DFT results

When SrMg4Al [#51] is calculated with r2SCAN, the closest Mg–Al contact distance is 2.74 angstrom and the closest Sr–Al contact distance is 3.27 angstrom.
We ran r2SCAN on Y2Sc5Zr [Pbam] and found that its electric field gradient Vzz at Y is 1.18 ×10²¹ V/m², its (Vxx − Vyy)/Vzz at the Y site is 0.14, its electric field gradient Vzz at Zr is -3.51 ×10²¹ V/m², its (Vxx − Vyy)/Vzz at the Zr site is 0.11, its Zr quadrupolar coupling magnitude is 14.9 MHz and its highest nuclear quadrupole resonance frequency of zirconium is 4.47 MHz.
When Cd3In [Pm-3m] is calculated with r2SCAN, the PDOS(EF) of cadmium 4d orbitals per eV per atom of Cd is 0.007, the PDOS(EF) of indium 5s orbitals per eV per atom of In is 0.066 and the PDOS(EF) of indium 5p orbitals per eV per atom of In is 0.44.
When WMnFe [Imma] is calculated with r2SCAN, the closest Fe–Fe contact distance is 2.36 angstrom, the closest Mn–Fe contact distance is 2.39 angstrom and the closest W–Mn contact distance is 2.78 angstrom.
When Pd2PtCu2Au2 [#12] is calculated with r2SCAN, the elastic modulus c46 is 3.3 GPa.
When Na2SrP4O12 [#125] is calculated with HSE06, the theoretical lowest direct bandgap is 7.45 eV and the theoretical Eg^SOC is 7.45 eV.
We ran r²SCAN + SOC on Ag2Mg2TeO6 [#12] and found that its valence-band spin splitting Δv is 0.00 meV, its valence-band spin-splitting constant is 0.00 eV Å, its conduction-electron spin splitting is 0.00 meV and its conduction-band spin-splitting coefficient α is 0.00 eV Å.
We ran r²SCAN+U on Na2CrSiO4(CO3) [#11] and found that its energy above the convex hull is 78 meV per atom and its D_calc is 2.85 g cm⁻³.
When Tl4Bi2S5 [Pnma] is calculated with r²SCAN+rVV10, the closest Bi–S contact distance is 2.65 angstrom and the closest Tl–S contact distance is 2.88 angstrom.
We ran r²SCAN+rVV10 on KSr2AcS4 [#10] and found that its [101]-direction electron mass is 0.36 mₑ, its electron effective mass along the b axis is 0.36 mₑ and its [10−1]-direction electron mass is 2.8 mₑ.
We ran r2SCAN on Ni2RhIr [#119] and found that its average net Bader charge per Ni atom is 0.21 e, its average net Bader charge per Rh atom is -0.08 e and its average net Bader charge per Ir atom is -0.34 e.
When CeFeCl6 [C2/m] is calculated with r²SCAN+U+rVV10, the heat of formation is -1.8 eV/atom.
We ran r2SCAN on TaCo [#62] and found that its mean atomic volume is 14 A^3/atom.
We ran r²SCAN+U+rVV10 on RbMgVI6 [#5] and found that its me* (DOS) is 4.1 mₑ, its effective DOS Nc (T = 300 K) is 2.1e+20 cm⁻³, its E(next same-spin CB) − E(lowest CB) is 0.98 eV, its ΔE from CBM to opposite-spin CBM is 1.34 eV, its hole mass is 2.4 mₑ and its hole density-of-states effective mass is 2.2 mₑ.
We ran r2SCAN on Sc2NiPt3 [Cmmm] and found that its heat of formation is -1.1 eV/atom.
When Sc2NiP [Amm2] is calculated with r2SCAN, the heat of formation is -1.1 eV/atom.